1. Zr4TlCdC2 in P-6m2, hexagonal: PET-MAD-S 1.6 (machine-learned potential) G_Hill 53.50 GPa, Young's modulus (Voigt–Reuss–Hill average) 136.2 GPa, c11 212.8 GPa, c12 51.51 GPa, c13 51.40 GPa, c33 170.7 GPa
2. La4Ti3O12 in R-3, rhombohedral: WC (remark: doubtful: it includes the strain energy of another functional's geometry) ΔEf -3.56 eV atom⁻¹
3. C12H6S6 in C2/c, monoclinic, in the unit cell of C12H6Se6: HSE06+D3(BJ) calculated minimum direct band gap 1.875 eV
4. Ga2Al2B3Sb7 in R3m, rhombohedral: MACE-MPA-0 (machine-learned potential) ΔEf 0.21 eV atom⁻¹